DFT results

According to r²SCAN, the (201) surface of NdMnTi2O6 (P42/nmc) has a surface energy γ of 1.37 J m⁻².
At the r²SCAN level, the (01-15) surface of Ni2Nd2S (R-3m, #166) shows a surface energy γ of 0.99 J m⁻².
At the derived from HSE06, and from the study of self-trapping (r2SCAN+rVV10, with the carrier's self-interaction removed), with any spin-orbit correction level, Cs2(SH)(SeH) (P4/m) shows a calculated separation of the self-trapped hole level from the CBM (any SOC correction included in the gap) of 2.25 eV.
At the r²SCAN level, Ni3Ca4O10 (P2_1/c, #14) shows a heat of formation of -2.05 eV atom⁻¹.